Computed values

compound & symmetry & case & functional & remark & result \\
\hline
KAuSe & Cmcm, no. 63 & - & BEEF-vdW & - & mh* (harmonic average over directions) 0.939 m_0 \\
NiAs-type BaO & - & ε_biax = -1% in the (10-10) plane & PBEsol & doubtful: two programs disagree under PBEsol & mh* (harmonic average over directions) 0.767 m_0 \\
SrNiO3 & P63mc, no. 186 & ε_biax = -2.25% in the (11-20) plane & WC & doubtful & mh* (harmonic average over directions) 3.500 m_0 \\
Ag2SiS3 & P21/c, no. 14 & +3% axial strain in the [010] direction & PBEsol & - & mh* (harmonic average over directions) 2.029 m_0; E_strain 2.369 meV per atom; uniaxial stress (tension positive) 1.228 GPa \\
C6H6S6 & P21/c, no. 14 & pressurized to 4.5 GPa & TASK & doubtful & mh* (harmonic average over directions) 3.733 m_0 \\
HAlSeO5 & C2/c, no. 15 & - & r²SCAN & doubtful & mh* (harmonic average over directions) 2.890 m_0 \\
Ag2VPO6 & C2/m, no. 12 & ε_biax = +1% in the (100) plane & PBEsol & - & mh* (harmonic average over directions) 2.638 m_0; E_strain 1.249 meV per atom; mean biaxial stress (tension positive) 1.918 GPa \\
half-Heusler ThRhSb & - & - & TASK & - & mh* (harmonic average over directions) 0.217 m_0 \\
LiClF6 & R-3, no. 148 & - & LDA & doubtful: it relaxed to a cell whose proportions differ from the given one's by over 8% & mh* (harmonic average over directions) 3.259 m_0 \\
CaBaP2Te3Se3 & P1, no. 1 & - & r2SCAN+D3(BJ) & doubtful & mh* (harmonic average over directions) 0.638 m_0 \\
Al3GaN3P & Cm & - & r²SCAN & - & mh* (harmonic average over directions) 0.366 m_0; energy relative to the Pm ordering -1.632 meV per atom \\
LiCuIn2Se2S2 & C2, no. 5 & - & PBEsol & - & mh* (harmonic average over directions) 0.305 m_0 \\